Simulation summary

With transition-state theory on rev-vdW-DF2//r2SCAN+rVV10 (no better than guessing on published processes), we obtain for the initial uptake of methoxo(methyl)bis(methylcyclopentadienyl)hafnium after the inhibitor bis(dimethylamino)dimethylsilane (100 Pa; a full layer wherever it stays) on clean Cu(111) surface versus an a-HfO₂ surface with 6.7 OH groups per nm² (under 10 Pa of precursor) (remark: this method missed its lab check on sticking probabilities; first steps on ideal surfaces, not a film's selectivity; one patch of a glass that a learned potential made; the limits are for a further step that takes 1 s or no time; this approach missed its lab check on selectivity; uptake on Cu(111) may be too high; uptake on HfO2 is rough) a lower limit of the common logarithm of the Cu(111)-to-HfO₂ uptake-rate ratio at 150 °C of 13.9, a lower limit of the common logarithm of the Cu(111)-to-HfO₂ uptake-rate ratio at 250 °C of 11.4, a lower limit of the common logarithm of the Cu(111)-to-HfO₂ uptake-rate ratio at 350 °C of 9.7, an upper end of the range of log10(rate on Cu(111) / rate on HfO₂) for uptake at 150 °C of 23.7, an upper end of the range of log10(rate on Cu(111) / rate on HfO₂) for uptake at 250 °C of 19.4 and an upper end of the range of log10(rate on Cu(111) / rate on HfO₂) for uptake at 350 °C of 16.5.